Simulation summary

When BeTl2GeTe4 (space group I-42m, tetragonal) (I-42m ordering, 33% unlike pairs) is calculated with DFT-HSE06 (remark: doubtful: it includes the strain energy of another functional's geometry), the energy relative to the I-42m order with 100% unlike pairs is 53.09 meV/atom.
When K2CdSiTe4 (space group Fmm2, orthorhombic) is calculated with sX-LDA (remark: doubtful: it includes the strain energy of another functional's geometry), the energy relative to the I-42m order with 100% unlike pairs is 30.76 meV/atom.
We ran WC on Na2ZnSnSe4 (space group Fmm2, orthorhombic) (remark: doubtful: it includes the strain energy of another functional's geometry) and found that its energy relative to the I-42m order with 100% unlike pairs is 18.92 meV/atom.